First-principles data

[r²SCAN+rVV10] PSG with a cation fraction P/(P + Si) of 1/9 (model Si₃₂P₄O₇₄), one triplet O2 molecule, at one cell's bottleneck, in a ring of 6 Si, 1 P and 7 O atoms, centred 1.99 Å from the nearest atom of the undisturbed glass, closest contact O to O 2.48 Å (remark: not checked against measurements; the glass is a bond-switching model; the search can miss sites where the gas takes an electron or reacts): Ea for permeation (highest transition state on the easiest route through the glass vs. the free gas) = 0.77 eV, bottleneck energy of the easiest diffusion path through the glass, relative to the most stable site = 1.08 eV, ΔE_ZPE for the barrier to permeation = 0.05 eV
[r²SCAN+rVV10] hydrogenated amorphous silicon nitride (SiN:H) with 20% H (modelled as Si44N62H26), one H2O molecule (remark: not checked against measurements; the glass is a bond-switching model; for the intact gas, which may also react with the glass; may be too low, as a cell with no path isn't counted; in some cells the gas reacts beyond the saddle): median activation energy of permeability for 4 model cells (peak of the lowest-barrier path across the glass, gas-phase reference) = 1.28 eV, median ZPE-corrected permeation barrier over 4 cells, from the free gas to the highest point of the easiest path through the amorphous network = 1.38 eV, median of ETS − E_min for diffusion over 4 cells (TS: highest point of the easiest path through the glass, min: lowest-energy site) = 2.03 eV, diffusion barrier including zero-point energy, from the lowest-energy site to the top of the easiest path through the glass (median over 4 cells) = 2.03 eV
[r²SCAN on r²SCAN+rVV10 geometries] OSG network (SiCOH) of composition Si₂₇C₁₈O₄₅H₅₄ with 1.5 silicon atoms per CH3 group, one CO2 molecule, at one cell's bottleneck, centred 1.99 Å from the nearest atom of the undisturbed glass, closest contact O to H 2.29 Å (remark: not checked against measurements; the glass is a bond-switching model; one of the path's saddles is unconfirmed, so the barrier may be too low; a lower path may be missing): Ea for permeation (highest transition state on the easiest route through the glass vs. the free gas) = 0.26 eV, bottleneck energy of the easiest diffusion path through the glass, relative to the most stable site = 0.36 eV
[rev-vdW-DF2 on r²SCAN+rVV10 geometries] standard-density a-SiO₂ network prepared by the bond-switch technique, one NH3 molecule, at one cell's bottleneck, in a ring of 8 Si and 8 O atoms, centred 1.9 Å from the nearest atom of the undisturbed glass, closest contact N to Si 2.04 Å (remark: not checked against measurements; the glass is a bond-switching model): Ea for permeation (highest transition state on the easiest route through the glass vs. the free gas) = 0.43 eV, bottleneck energy of the easiest diffusion path through the glass, relative to the most stable site = 1.24 eV
[PBE0-D3(BJ) on r²SCAN+rVV10 geometries] Ga₂O₃ (amorphous), one He atom, at one cell's bottleneck, in a ring of 5 Ga and 5 O atoms, centred 1.7 Å from the nearest atom of the undisturbed glass, closest contact He to O 1.98 Å (remark: not checked against measurements; a learned potential made the glass): Ea for permeation (highest transition state on the easiest route through the glass vs. the free gas) = 1.18 eV, bottleneck energy of the easiest diffusion path through the glass, relative to the most stable site = 0.99 eV
[r²SCAN+rVV10] amorphous SiC:H dielectric whose H atomic fraction is 42% (represented by Si₄₀C₄₄H₆₀), one Xe atom, at one cell's bottleneck, centred 1.45 Å from the nearest atom of the undisturbed glass, closest contact Xe to H 2.53 Å (remark: not checked against measurements; the glass is a bond-switching model): Ea for permeation (highest transition state on the easiest route through the glass vs. the free gas) = 2.16 eV, bottleneck energy of the easiest diffusion path through the glass, relative to the most stable site = 2.06 eV, ΔE_ZPE for the barrier to permeation = 0.01 eV
[PBE0-D3(BJ) on r²SCAN+rVV10 geometries] Si₃N₄ (amorphous), one Ne atom, at one cell's bottleneck, in a ring of 6 Si and 6 N atoms, centred 1.69 Å from the nearest atom of the undisturbed glass, closest contact Ne to N 2.15 Å (remark: not checked against measurements; a learned potential made the glass; bonds of the glass change; the top is approximate, as no saddle converged): Ea for permeation (highest transition state on the easiest route through the glass vs. the free gas) = 4.51 eV, bottleneck energy of the easiest diffusion path through the glass, relative to the most stable site = 4.24 eV
[PBE0-D3(BJ) on r²SCAN+rVV10 geometries] amorphous AlN, one Ne atom, at one cell's bottleneck, in a ring of 4 Al and 4 N atoms, centred 1.24 Å from the nearest atom of the undisturbed glass, closest contact Ne to Al 1.94 Å (remark: not checked against measurements; a learned potential made the glass; bonds of the glass change): Ea for permeation (highest transition state on the easiest route through the glass vs. the free gas) = 4.12 eV, bottleneck energy of the easiest diffusion path through the glass, relative to the most stable site = 3.62 eV
[r²SCAN+rVV10] Si₃₆F₈O₆₈ model of FSG (SiOF) containing 7 atom % F, one N2 molecule, at one cell's bottleneck, in a ring of 8 Si and 8 O atoms, centred 2.42 Å from the nearest atom of the undisturbed glass, closest contact N to O 2.73 Å (remark: not checked against measurements; the glass is a bond-switching model): Ea for permeation (highest transition state on the easiest route through the glass vs. the free gas) = 0.28 eV, bottleneck energy of the easiest diffusion path through the glass, relative to the most stable site = 0.56 eV, ΔE_ZPE for the barrier to permeation = 0.04 eV
[PBE0-D3(BJ) on r²SCAN+rVV10 geometries] Ta₂O₅ (amorphous), one Ar atom, at one cell's bottleneck, in a ring of 5 Ta and 5 O atoms, centred 1.99 Å from the nearest atom of the undisturbed glass, closest contact Ar to O 2.47 Å (remark: not checked against measurements; a learned potential made the glass; bonds of the glass change): Ea for permeation (highest transition state on the easiest route through the glass vs. the free gas) = 3.33 eV, bottleneck energy of the easiest diffusion path through the glass, relative to the most stable site = 3.02 eV
[r²SCAN+rVV10] HfSiO₄ (amorphous), one H2O molecule, at one cell's bottleneck, in a ring of 2 Hf, 5 Si and 7 O atoms, centred 1.46 Å from the nearest atom of the undisturbed glass, closest contact H to O 1.60 Å (remark: not checked against measurements; a learned potential made the glass; for the intact gas, which may also react with the glass; a lower path may be missing): Ea for permeation (highest transition state on the easiest route through the glass vs. the free gas) = 0.66 eV, bottleneck energy of the easiest diffusion path through the glass, relative to the most stable site = 2.03 eV, ΔE_ZPE for the barrier to permeation = 0.13 eV
[PBE0-D3(BJ) on r²SCAN+rVV10 geometries] a-C:H network whose H atomic fraction is 36% (represented by C₉₆H₅₄), one H2 molecule, at one cell's bottleneck, in a ring of 21 C atoms, centred 1.46 Å from the nearest atom of the undisturbed glass, closest contact H to H 1.82 Å (remark: the same calculation in r2SCAN+rVV10 missed its lab check on average over such films; the glass is a bond-switching model): Ea for permeation (highest transition state on the easiest route through the glass vs. the free gas) = 0.53 eV, bottleneck energy of the easiest diffusion path through the glass, relative to the most stable site = 0.71 eV